Calculated properties

compound & symmetry & functional & remark & result \\
\hline
FrTlIBr & P2/m & HSE & doubtful & direction-averaged hole mass mh (harmonic mean) 1.092 m_e \\
InGa4SbP4 & Cm & HSE & - & direction-averaged hole mass mh (harmonic mean) 0.278 m_e; mixing enthalpy with respect to Imm2 InGa4Sb5 and Imm2 InGa4P5 29.97 meV atom⁻¹ \\
AlNbO4 & P2/c & LDA & doubtful & direction-averaged hole mass mh (harmonic mean) 2.015 m_e \\
MgHgZn2Te4 & I-42m & AM05 & - & direction-averaged hole mass mh (harmonic mean) 0.200 m_e \\
NaKCd2As2 & P4mm & r²SCAN & doubtful & direction-averaged hole mass mh (harmonic mean) 0.157 m_e \\
Li2AgSO4F & P-42m & BLYP & - & direction-averaged hole mass mh (harmonic mean) 1.450 m_e; maximum phonon frequency at Γ (simulation cell) 965.1 1/cm \\
MgNbVO2F8 & Cm & LDA+U & doubtful & direction-averaged hole mass mh (harmonic mean) 7.090 m_e \\
Ge2S3Se & Cm & r2SCAN+D3(BJ) & - & direction-averaged hole mass mh (harmonic mean) 1.796 m_e \\